Simulation summary

crystal & space group & system & theory & remark & nearest-neighbor Al-Te distance (charge state 0) [Å] & distance of the Al atom from the lattice site, charge 0 [Å] & nearest-neighbor Al-Te distance (charge state -1) [Å] & distance of the Al atom from the lattice site, charge -1 [Å] \\
\hline
cubic ordered Mg$_{0.75}$Cd$_{0.25}$Te & P$\bar{4}$3m, No. 215 & aluminum replacing cadmium (AlCd), alloy with an ordered atomic arrangement & r2SCAN+rVV10 & this charge state isn't settled & 2.81 & 0.01 & 2.81 & 1.87 \\